One impact of a neutral 5 eV F atom on clean (100) surface of silicon with buckled dimers in a p(2×2) arrangement (incident along the normal, aimed at a point 0.1 Å from the highest Si atom, on a line that passes 0.10 Å from Si at the top and 1.82 Å from Si 1.4 Å below the top, slab at 0 K, depths below the host's highest atom, negative above it) was studied in r²SCAN molecular dynamics (remark: one trajectory, not a mean), where its depth of the projectile (at 94.4 fs) equals -1.35 Å, its depth of the projectile (at 127.4 fs) equals -0.75 Å, its depth of the projectile (at 169.5 fs) equals 0.28 Å, its depth of the projectile (at 217.5 fs) equals -0.07 Å, its depth of the projectile (at 237.3 fs) equals -0.34 Å and its depth of the projectile (at 297.3 fs) equals -0.59 Å.

One impact of a neutral 50 eV Ar atom on (2×1) O overlayer of 0.5 ML coverage on Mo(110), O in threefold hollows (incident at 75° from the normal, on a line that passes 1.74 Å from O 1.1 Å above the top and 1.92 Å from O 1.1 Å above the top, slab at 0 K, depths below the host's highest atom, negative above it) was studied in r²SCAN molecular dynamics (remark: one trajectory, not a mean), where its depth of the projectile (at 0.8 fs) equals -4.15 Å, its depth of the projectile (at 5 fs) equals -3.98 Å, its depth of the projectile (at 9.2 fs) equals -3.81 Å, its depth of the projectile (at 13.4 fs) equals -3.64 Å, its depth of the projectile (at 17.6 fs) equals -3.48 Å and its depth of the projectile (at 21.8 fs) equals -3.32 Å.

Within r²SCAN molecular dynamics, one impact of a neutral 15 eV Ar atom on bare amorphous Al2O3 (incident along the normal, aimed at a point 0.1 Å from the highest Al atom, on a line that passes 0.10 Å from Al 0.5 Å below the top and 1.69 Å from O at the top, slab at 0 K, depths below the host's highest atom, negative above it) (remark: one trajectory, not a mean; a learned potential made the glass) is found to have a depth of the projectile (at 69.5 fs) of -1.15 Å, a depth of the projectile (at 95.3 fs) of -1.55 Å and a depth of the projectile (at 121.6 fs) of -1.96 Å.

One impact of a neutral 15 eV Ar atom on β-Si$_{3}$N$_{4}$(0001), bare and reconstructed (incident along the normal, aimed at a point 0.1 Å from the highest atom, which is N, on a line that passes 0.10 Å from N at the top and 1.47 Å from Si 0.6 Å below the top, slab at 0 K, depths below the host's highest atom, negative above it) was studied in r²SCAN molecular dynamics (remark: one trajectory, not a mean), where its depth of the projectile (at 1.3 fs) equals -3.39 Å, its depth of the projectile (at 8.9 fs) equals -2.74 Å, its depth of the projectile (at 16.8 fs) equals -2.09 Å, its depth of the projectile (at 25.9 fs) equals -1.46 Å, its depth of the projectile (at 50.4 fs) equals -0.85 Å and its depth of the projectile (at 92.4 fs) equals -1.02 Å.

One impact of a neutral 50 eV Ar atom on clean Cu(111) (incident at 75° from the normal, on a line that passes 1.76 Å from Cu at the top and 1.16 Å from Cu at the top, slab at 0 K, depths below the host's highest atom, negative above it) was studied in r²SCAN molecular dynamics (remark: one trajectory, not a mean), where its depth of the projectile (at 0.8 fs) equals -3.84 Å, its depth of the projectile (at 5 fs) equals -3.68 Å, its depth of the projectile (at 9.2 fs) equals -3.51 Å, its depth of the projectile (at 13.4 fs) equals -3.34 Å, its depth of the projectile (at 17.6 fs) equals -3.17 Å and its depth of the projectile (at 21.8 fs) equals -3.00 Å.

Within r²SCAN molecular dynamics, one impact of a neutral 25 eV Ne atom on fluorinated monoclinic HfO2(-111), with 18.3 F per nm² (incident along the normal, aimed at a point 0.1 Å from the highest Hf atom, on a line that passes 0.54 Å from F 1.8 Å above the top and 0.10 Å from Hf at the top, slab at 0 K, depths below the host's highest atom, negative above it) (remark: one trajectory, not a mean) is found to have a depth of the projectile (at 0.8 fs) of -4.50 Å, a depth of the projectile (at 5 fs) of -3.85 Å, a depth of the projectile (at 9.3 fs) of -3.20 Å, a depth of the projectile (at 13.5 fs) of -2.72 Å, a depth of the projectile (at 16 fs) of -2.55 Å and a depth of the projectile (at 24.8 fs) of -2.22 Å.